Ag4HgGe2S7 [Cc], Ag vacancy, site 4a at 0.21 0.31 0.07 by DD-RSH-CAM -> (+/−) charge transition level above the VBM 0.80 eV, (+/−) charge transition level below the CBM 1.23 eV
CePd₂Si₂ [I4/mmm, tetragonal], dilute solid solution of calcium by r²SCAN (remark: it replaces Ce) -> solution energy E_sol at solute saturation 0.11 eV, ΔV on adding the solute -1.8 Å³ per solute atom
CeYbS₃ [Cmcm, orthorhombic], (100) face, CeYbS₃ termination above CeYbS₃ by r²SCAN -> change in distance of the outermost Ce atoms from the slab midplane on relaxation -0.38 angstrom, change in distance of the outermost Yb atoms from the slab midplane on relaxation -0.40 angstrom
Sr8RhSi2O14 [C2], (100) surface, ending in O over O and Sr, from the bulk band edges by r²SCAN -> CBM depth below vacuum 3.45 eV
Ti0.75Re0.25 [P63/mmc], random alloy by r²SCAN (remark: The cell didn't keep the structure that is given, since the atoms of one kind of site moved 0.41 Å together, its atoms lie 0.40 Å (rms) from their sites and it was strained by 11%, so its values are those of a distorted form) -> average interatomic distance between bonded Ti atoms 2.93 angstrom, avg. interatomic distance for bonded Ti–Re pairs 2.85 angstrom, average interatomic distance between bonded Re atoms 2.90 angstrom
PtI₃ [C2/c, monoclinic], I-site Te (TeI), site 8f at 0.14 0.1 0.12, in equilibrium with the phases into which the crystal would decompose by r²SCAN+rVV10 with HSE06 band edges -> formation energy E_f of the defect with charge +1 for a Fermi level at the top of the valence band 0.46 eV, formation energy E_f of the defect with charge 0 for a Fermi level at the top of the valence band 0.69 eV, formation energy E_f of the defect with charge -1 for a Fermi level at the top of the valence band 1.53 eV
rhombohedral Sb2Te3 [R-3m], (0001) surface, ending in Te over Sb by r²SCAN+rVV10 -> E_surf 0.16 J/m²
wolframite-type ScNbO4 [P2/c], Zr on Sc's site, in the growth that favours it most by r²SCAN with HSE06 band edges (remark: further charges may be stable) -> formation energy ΔEf with the Fermi level at the center of the bandgap -1.36 eV
K₃La(AsO₄)₂ [P2₁, monoclinic], (101̄) face, O termination above KO₂, from the bulk band edges by HSE06 -> CBM depth below vacuum 0.94 eV
K₂Cd(SeO₃)₂ [R3̄m, rhombohedral], O self-interstitial (Oᵢ) by r²SCAN with HSE06 band edges (remark: further charges may be stable) -> (+/0) charge transition level above the VBM 0.78 eV, (+/0) charge transition level below the CBM 4.69 eV, (−/2−) charge transition level above the VBM 3.91 eV, (−/2−) charge transition level below the CBM 1.56 eV
AlB2-type ZrB₂ [P6/mmm, hexagonal], (101̄1) face, B termination above Zr by r²SCAN -> change in distance of the outermost B atoms from the slab midplane on relaxation -0.14 angstrom
Y₃Rh₃Ga₈ [Immm, orthorhombic], neutral vacant Y site (VY), site 2a at 0 0 0, Y-rich by r²SCAN -> E_f 3.74 eV